Simulation summary

Task: estimate the r²SCAN+D3(BJ) result for a neutral In vacancy (next to 2 As and 2 N) in In2Al2NAs3 (space group Amm2) (32-atom cell, from the pure elements).
Answer: formation energy 2.48 eV

Q: What does r2SCAN meta-GGA give for neutral V_Ta in Ta₂Pd₉Ga intermetallic (space group P4/mmm, no. 123) (vs. pure elements, 24 atoms/cell)?
A: The formation energy is 1.51 eV.

Task: estimate the r2SCAN meta-GGA result for neutral V_Cd (next to 3 S and 1 Te) in Cd₃Mg₃STe₅ (space group P3m1, no. 156) (vs. pure elements, 48 atoms/cell).
Answer: formation energy 3.54 eV

Q: What does DFT (PBEsol) give for neutral V_Sb (site 4 of 5) in gallium aluminum antimonide Ga₄AlSb₅ (space group Cm, no. 8) (vs. pure elements, 30 atoms/cell) (remark: doubtful)?
A: The formation energy is 2.60 eV.

Task: estimate the SG4 result for neutral V_Cd (site 3 of 5) in Cd₅STe₅Zn (space group Pmm2, no. 25) (vs. pure elements, 24 atoms/cell) (remark: doubtful: it includes the strain energy of another functional's geometry).
Answer: formation energy 2.27 eV

Q: What does r²SCAN-L give for neutral Na_K (site 1 of 2) in potassium sodium gallium iodide K₂NaGaI₄ (space group P2/m, no. 10) (vs. pure elements, 32 atoms/cell) (remark: doubtful: it includes the strain energy of another functional's geometry)?
A: The formation energy is 0.49 eV.

Q: What does SOGGA11 give for neutral Hᵢ in BaAu₂GaAl intermetallic (space group I4̄m2, no. 119) (vs. pure elements, 25 atoms/cell) (remark: doubtful: it includes the strain energy of another functional's geometry)?
A: The formation energy is -0.01 eV.

Q: What does r2SCAN meta-GGA give for a neutral Cu interstitial in Zn2SSe (space group Pmc21) (32-atom cell, from the pure elements)?
A: The formation energy is 3.12 eV.

Task: estimate the r2SCAN meta-GGA result for a neutral O interstitial in MgZnGa4O8 (space group R3m) (28-atom cell, from the pure elements).
Answer: formation energy 2.53 eV

Task: estimate the r²SCAN+rVV10 result for a neutral Hf vacancy in half-Heusler HfRhAs (space group F-43m) (24-atom cell, from the pure elements) (remark: doubtful: it includes the strain energy of another functional's geometry).
Answer: formation energy 4.82 eV

Task: estimate the DFT (PBEsol) result for neutral Al_Sc in ScAg₃Al₂ intermetallic (space group P6₃/mmc, no. 194) (vs. pure elements, 36 atoms/cell).
Answer: formation energy 1.71 eV

Q: What does r2SCAN meta-GGA give for neutral V_Ni in NbCoNiAl intermetallic (space group F4̄3m, no. 216) (vs. pure elements, 32 atoms/cell) (remark: doubtful)?
A: The formation energy is 0.94 eV.

Q: What does HSE06 hybrid DFT give for neutral V_Ge (site 3 of 3) in tin germanide Sn₃Ge₅ (space group Pmm2, no. 25) (32-atom supercell, Sn-rich conditions) (remark: doubtful: it includes the strain energy of another functional's geometry)?
A: The formation energy is 1.70 eV.

Task: estimate the HSE06 hybrid DFT result for neutral V_S (site 3 of 4) in CdSSeZn (space group R3m, no. 160) (vs. pure elements, 48 atoms/cell) (remark: doubtful: it includes the strain energy of another functional's geometry).
Answer: formation energy 2.58 eV

Q: What does HSE06 hybrid DFT give for neutral V_Ge (4-fold site) in barium zinc indium germanide Ba₂Zn₄InGe₃ (space group P4̄m2, no. 115) (vs. pure elements, 30 atoms/cell) (remark: doubtful: it includes the strain energy of another functional's geometry)?
A: The formation energy is 0.95 eV.

Q: What does MACE-MPA-0 (machine-learned potential) give for neutral V_Cu in CuInSn₂ intermetallic (space group P4/mmm, no. 123) (vs. pure elements, 32 atoms/cell)?
A: The formation energy is -0.17 eV.